self-diffusion along the symmetrical Σ9 (221)[1$\bar{1}$0] tilt boundary in face-centered cubic iridium / RPBE (remark: the same calculation in r2SCAN missed its lab check) / Ir monovacancy formation energy 1.29 eV / SIA formation energy of Ir 2.55 eV